Computed values

## TaV2O4F2 (space group P42/mnm)
r2SCAN results
mass density: 6.25 g/cm3
signed distance to the hull of all other phases (positive above): 76 meV atom⁻¹
cohesive energy of the solid: 6.29 eV/atom

## Al2 Cd1 Sb4 Sn1 (space group I-4)
r²SCAN+rVV10 results
mass density: 5.08 g/cm3
signed distance to the hull of all other phases (positive above): 9 meV atom⁻¹
cohesive energy of the solid: 3.07 eV/atom

## Ac2PdHg (space group Amm2)
r2SCAN results
mass density: 10.14 g/cm3
cohesive energy of the solid: 3.56 eV/atom
total DOS at the Fermi energy: 0.736 per eV per atom

## InSi2P (space group Pnnm)
r²SCAN+rVV10 results
mass density: 3.72 g/cm3
cohesive energy of the solid: 4.08 eV/atom